Ag [Fm-3m], (001) surface, 4.1 Å film; EAM (force field); surface energy 1.0 J/m2 [lab value: Ag (Fm-3m): mean surface energy 1.086 J/m²]
zinc-blende InP, (110) slab, 10.4 Å film; r2SCAN (remark: doubtful: it includes the strain energy of another functional's geometry); surface energy 0.7 J/m2 [lab value: surface energy 0.86 J/m² ((110) face, fracture surface energy)]
bcc Fe, (110) slab, 6.0 Å film; PET-OMat-S (machine-learned potential); surface energy 2.6 J/m2 [lab value: Fe (Im-3m): mean surface energy 1.95 J/m² (in ultra high vacuum or helium)]
ZrTiO4 [P2/c], (001) surface, 5.2 Å film; rigid-ion Morse (force field) (remark: doubtful); surface energy 1.4 J/m2
B1 InN, (001) slab, 9.3 Å film; revPBE+D3(BJ); surface energy 1.3 J/m2
BiSI [Pnma], (010) slab, 8.3 Å film; PBEsol; surface energy 0.4 J/m2
zinc-blende GaBi, (110) slab, 9.0 Å film; PBEsol; surface energy 0.4 J/m2
Ru-Pt-Ni compound Ru$_2$PtNi [Cm], (010) slab, 4.0 Å film; PBEsol; surface energy 2.9 J/m2
anosovite-type Ta$_3$N$_5$, (001) slab, 15.5 Å film; PET-OMAD-S (machine-learned potential); surface energy 2.0 J/m2
AlPS4 [I-4], (100) surface, 8.3 Å film; r2SCAN (remark: doubtful: it includes the strain energy of another functional's geometry); surface energy 0.4 J/m2
sodium vanadium oxide (Na$_3$VO$_4$) [I$\bar{4}$2m], (100) slab, 10.0 Å film; PBEsol; surface energy 0.7 J/m2
Cu3Ti-type Cu$_3$Sn, (100) slab, 4.3 Å film; PBEsol; surface energy 1.1 J/m2
HfSiO$_4$ [F$\bar{4}$3m], (110) slab, 8.7 Å film; LDA (remark: doubtful: it includes the strain energy of another functional's geometry); surface energy 1.7 J/m2
titanium niobium nitride (TiNbN$_2$) [I4$_1$/amd], (001) slab, 8.6 Å film; PET-OMat-S (machine-learned potential); surface energy 0.9 J/m2
6H-ZnS [P6$_3$mc], (10$\bar{1}$0) slab, 4.4 Å film; PET-OMat-S (machine-learned potential); surface energy 0.7 J/m2
rutile-type WO$_2$, (100) slab, 12.5 Å film; AM05; surface energy 1.7 J/m2
tetragonal YOF, (100) slab, 5.7 Å film; LDA (remark: doubtful: it includes the strain energy of another functional's geometry); surface energy 1.3 J/m2
TiCo2Be [Fm-3m], (110) surface, 7.9 Å film; MACE-MPA-0 (machine-learned potential); surface energy 2.3 J/m2
Nb-W compound NbW [Cmmm], (010) slab, 11.4 Å film; PBEsol (remark: doubtful: it includes the strain energy of another functional's geometry); surface energy 3.0 J/m2
aluminum tantalum oxide (AlTaO$_4$) [C2/m], (100) slab, 5.8 Å film; SevenNet-0 (machine-learned potential); surface energy 0.6 J/m2
titanium gallium antimonide (TiGaSb) [Fdd2], (100) slab, 7.9 Å film; LDA; surface energy 1.5 J/m2
alpha-quartz SiO$_2$ [P3$_2$21], (0001) slab, 10.9 Å film; PET-MAD-S 1.6 (machine-learned potential); surface energy 2.5 J/m2 [lab value: SiO2 (quartz, P3121): mean surface energy 0.78 J/m² (powder)]
HfZrO4 [Pmmn], (100) surface, 5.4 Å film; PBEsol; surface energy 1.8 J/m2
W-Mo compound W$_2$Mo [Fmmm], (001) slab, 20.2 Å film; EAM (force field); surface energy 2.7 J/m2